Computed values

crystal & space group & functional & remark & result & experimental value \\
\hline
orthorhombic La$_{3}$NiSi$_{3}$ & Imm2, #44 & HSE06 & doubtful: it includes the strain energy of another functional's geometry & formation energy per atom -0.8 eV atom⁻¹ & - \\
akimotoite (MgSiO$_{3}$) & R$\bar{3}$, #148 & DD-RSH-CAM & - & calculated largest gap near E$_{F}$ 10.43 eV; calculated HOMO-LUMO gap 10.43 eV & MgSiO3 (enstatite, Pbca): band gap 8.8 eV (300 K, normal-incidence specular reflectance) \\